Al1 Ru1 in Pm-3m, freestanding [111]-oriented nanowire, 0.44 nm in diameter,, 6 atoms per repeat, as Al3Ru3 by RPBE on rescaled r2SCAN geometries -> maximum atomic magnetic moment 0.76 μB, minimum local magnetic moment (negative if antiparallel to the largest) -0.02 μB, net total of the atom-resolved magnetic moments (6-atom cell) 2.22 μB
Ta in Im-3m, free-standing 1.24 nm diameter [111] nanowire, 19 atoms per repeat by RPBE on rescaled r2SCAN geometries (remark: functionals differ widely on its moments) -> maximum atomic magnetic moment 0.00 μB
Co in P63/mmc, freestanding 2.97-nm-thick (0001)-oriented thin film, 15 atomic layers by DFT-PBEsol -> maximum atomic magnetic moment 1.68 μB, minimum local magnetic moment (negative if antiparallel to the largest) 1.56 μB, net total of the atom-resolved magnetic moments (15-atom cell) 23.74 μB
Rh in Fm-3m, freestanding 1.76-nm-thick (111)-oriented thin film, 8 atomic layers by PBEsol on rescaled r2SCAN geometries (remark: the relaxation wasn't fully converged; functionals differ widely on its moments) -> maximum atomic magnetic moment 0.00 μB